First-principles data

formula & case & functional & remark & smallest bond length d(B–F) [Å] & longest B–F bond length [Å] & B–N bond length to the surface [Å] & perpendicular height above the outermost heavy atom of the adsorbate-free substrate [Å] \\
\hline
distorted cubic TaN(100) without adsorbates & B atom (bonded to 3 F, and to N of the surface) of intact adsorbed BF3, surface coverage 0.65 nm⁻² & r²SCAN+rVV10 & the thin slab distorts; the surface is metastable, as it has a lower form & 1.34 & 1.49 & 1.50 & 1.6 \\